Simulation summary

Ca2CuZn2P3 [P6_3/mmc] | a search for surface states (r2SCAN) | calculated in-gap extent of unoccupied surface states below the bulk CBM: 0.00 eV | calculated intrusion of filled surface bands into the bulk gap: 0.00 eV | calculated energy range of the band gap covered by surface states: 0.00 eV
Cu2In2Te3S [C2] | a search for surface states (r2SCAN+rVV10) (remark: may differ on a face or cut of like energy; a narrow gap among heavy atoms, without spin-orbit coupling) | calculated in-gap extent of unoccupied surface states below the bulk CBM: 0.00 eV | calculated intrusion of filled surface bands into the bulk gap: 0.00 eV | calculated energy range of the band gap covered by surface states: 0.00 eV
MgCd2S3 [Cmc2_1] | a search for surface states (r2SCAN+rVV10) (remark: may differ on a face or cut of like energy) | calculated in-gap extent of unoccupied surface states below the bulk CBM: 0.00 eV | calculated intrusion of filled surface bands into the bulk gap: 0.06 eV | calculated energy range of the band gap covered by surface states: 0.06 eV
Sr3AlSbO7 [I4mm] | a search for surface states (r2SCAN) (remark: may differ on a face or cut of like energy; a learned potential puts a cut that couldn't be used 0.22 J/m² lower) | calculated in-gap extent of unoccupied surface states below the bulk CBM: 0.62 eV | calculated intrusion of filled surface bands into the bulk gap: 0.14 eV | calculated energy range of the band gap covered by surface states: 0.76 eV
monoclinic zirconium(IV) molybdate [C2/c] | a search for surface states (r2SCAN) (remark: may differ on a face or cut of like energy) | calculated in-gap extent of unoccupied surface states below the bulk CBM: 0.00 eV | calculated intrusion of filled surface bands into the bulk gap: 0.12 eV | calculated energy range of the band gap covered by surface states: 0.12 eV
AgCd2GaSe4 [Cm] | a search for surface states (r2SCAN+rVV10) | calculated in-gap extent of unoccupied surface states below the bulk CBM: 0.00 eV | calculated intrusion of filled surface bands into the bulk gap: 0.00 eV | calculated energy range of the band gap covered by surface states: 0.00 eV
Sn3WO6 [C2/c] | a search for surface states (r2SCAN) | calculated in-gap extent of unoccupied surface states below the bulk CBM: 0.00 eV | calculated intrusion of filled surface bands into the bulk gap: 0.00 eV | calculated energy range of the band gap covered by surface states: 0.00 eV
CdAl4Sb4S [R3m] | a search for surface states (r2SCAN) (remark: may differ on a face or cut of like energy) | calculated in-gap extent of unoccupied surface states below the bulk CBM: 0.00 eV | calculated intrusion of filled surface bands into the bulk gap: 0.00 eV | calculated energy range of the band gap covered by surface states: 0.00 eV
AgCd2InSe4 [I-42m] | a search for surface states (r2SCAN) (remark: may differ on a face or cut of like energy) | calculated in-gap extent of unoccupied surface states below the bulk CBM: 0.00 eV | calculated intrusion of filled surface bands into the bulk gap: 0.00 eV | calculated energy range of the band gap covered by surface states: 0.00 eV
Ag2CdSnTe2Se2 [C2] | a search for surface states (r2SCAN+rVV10) (remark: a narrow gap among heavy atoms, without spin-orbit coupling) | calculated in-gap extent of unoccupied surface states below the bulk CBM: 0.00 eV | calculated intrusion of filled surface bands into the bulk gap: 0.00 eV | calculated energy range of the band gap covered by surface states: 0.00 eV
Ca2CdP2 [Cmc2_1] | a search for surface states (r2SCAN) | calculated in-gap extent of unoccupied surface states below the bulk CBM: 0.10 eV | calculated intrusion of filled surface bands into the bulk gap: 0.00 eV | calculated energy range of the band gap covered by surface states: 0.10 eV
calcite-type indium(III) borate [R-3c] | a search for surface states (r2SCAN) | calculated in-gap extent of unoccupied surface states below the bulk CBM: 0.16 eV | calculated intrusion of filled surface bands into the bulk gap: 0.56 eV | calculated energy range of the band gap covered by surface states: 0.72 eV
DyCuOSe [P4/nmm] | a search for surface states (r2SCAN) (remark: may differ on a face or cut of like energy; 4f levels left out) | calculated in-gap extent of unoccupied surface states below the bulk CBM: 0.00 eV | calculated intrusion of filled surface bands into the bulk gap: 0.45 eV | calculated energy range of the band gap covered by surface states: 0.45 eV
Cu2MgSiSe3S [Cm] | a search for surface states (r2SCAN) | calculated in-gap extent of unoccupied surface states below the bulk CBM: 0.00 eV | calculated intrusion of filled surface bands into the bulk gap: 0.00 eV | calculated energy range of the band gap covered by surface states: 0.00 eV
Cu2GaBSe4 [I-4] | a search for surface states (r2SCAN) (remark: may differ on a face or cut of like energy) | calculated in-gap extent of unoccupied surface states below the bulk CBM: 0.00 eV | calculated intrusion of filled surface bands into the bulk gap: 0.00 eV | calculated energy range of the band gap covered by surface states: 0.00 eV
SrCuSeF [P4/nmm] | a search for surface states (r2SCAN) | calculated in-gap extent of unoccupied surface states below the bulk CBM: 0.06 eV | calculated intrusion of filled surface bands into the bulk gap: 0.30 eV | calculated energy range of the band gap covered by surface states: 0.36 eV